Calculated properties

1. cubic HgSr2Ge [Pm-3m, No. 221]: GGA-PBEsol (remark: doubtful: two programs disagree under PBEsol) optical constant n at 193 nm 0.903
2. rock-salt ZnS [Fm-3m], -2.4% biaxial strain in the (001) plane, other dimensions held: r²SCAN optical constant n at 193 nm 1.889, extinction coefficient at 193 nm 2.646 [measured: unstrained ZnS (phase not stated): refractive index 2.35 (visible to near-IR)]
3. Ga3Al3N4As2 [P3m1]: GGA-PBEsol optical constant n at 193 nm 2.190, extinction coefficient at 193 nm 2.082
4. tetragonal Ag4Pd5 [I4/mmm, No. 139]: GGA-PBEsol (remark: doubtful: two programs disagree under PBEsol) optical constant n at 193 nm 0.944
5. orthorhombic ordered Sn0.5Si0.5C3 [Amm2, No. 38], uniaxial [010] strain of -1%: rev-vdW-DF2 optical constant n at 193 nm 1.226, extinction coefficient at 193 nm 1.062
6. monoclinic InB3NP3 [Pm, No. 6]: GGA-PBEsol optical constant n at 193 nm 1.578, extinction coefficient at 193 nm 2.288
7. ζ′-SnAu5, under +4.5% shear between [0001] and [1-100]: GGA-PBEsol (remark: doubtful: two programs disagree under PBEsol) optical constant n at 193 nm 1.584
8. Fr2PtF5 [P4/mmm]: r²SCAN optical constant n at 193 nm 1.861, extinction coefficient at 193 nm 0.114
9. orthorhombic Cu3Pt [Pmm2, No. 25]: GGA-PBEsol (remark: doubtful) optical constant n at 193 nm 1.246
10. orthorhombic H4NiO2I2 [Pmna, No. 53], 2.5 GPa: revM06 (remark: doubtful) optical constant n at 193 nm 2.288
11. hexagonal SnCu3 [P63/mmc, No. 194], (11-20)-plane biaxial strain: +2.4%: r²SCAN optical constant n at 193 nm 1.199, extinction coefficient at 193 nm 2.066
12. Pt2Cu3Au3 [Pm], Pm order with 43% unlike pairs: GGA-PBEsol (remark: doubtful: two programs disagree under PBEsol) optical constant n at 193 nm 1.380
13. L12 SnPt3 [Pm-3m, No. 221]: r²SCAN (remark: doubtful: two programs disagree under PBEsol) optical constant n at 193 nm 2.012
14. Al4GaN4As [I-4m2], +1.5% uniaxial strain along [001]: MVS optical constant n at 193 nm 3.093, extinction coefficient at 193 nm 1.669
15. trigonal Al3Ga3N4Sb2 [P3m1, No. 156]: r²SCAN optical constant n at 193 nm 1.443
16. rhombohedral CsIBr6 [R-3, No. 148]: GGA-PBEsol (remark: doubtful: two programs disagree under PBEsol) optical constant n at 193 nm 2.022, extinction coefficient at 193 nm 0.122